Calculated properties

According to G0W0@ωB97X-D3(BJ)//ωB97X-D3(BJ), gaseous GaMe3(NHMe2) (name: (dimethylamine)trimethylgallium) (remark: not checked against measurements) has a binding energy of occupied level 8 (counted from the highest, with levels of like energy grouped) of 16.8 eV, a binding energy of occupied level 9 (counted from the highest, with levels of like energy grouped) of 17.8 eV, a binding energy of occupied level 10 (counted from the highest, with levels of like energy grouped) of 20.9 eV, a binding energy of occupied level 11 (counted from the highest, with levels of like energy grouped) of 21.4 eV, a binding energy of occupied level 12 (counted from the highest, with levels of like energy grouped) of 21.9 eV and a binding energy of occupied level 13 (counted from the highest, with levels of like energy grouped) of 23.9 eV.